Tetrakis(tert-butoxo)hafnium adsorbed on a full inhibitor layer of acetic acid (bound by AcOH + OH* → C2H3O2* + H2O; 3.4 per nm²) on amorphous SiO₂ with 4.1 OH/nm² (1.45 nm² cell, gas at 10 Pa) was studied in transition-state theory on HSE06-D3(BJ)//r2SCAN+rVV10 (remark: not checked against measurements; one patch of a glass that a learned potential made; the slab has a lower form; with estimated vibrations), where its lg θeq for molecular adsorption at 250 °C, with no reactions considered equals -7.9.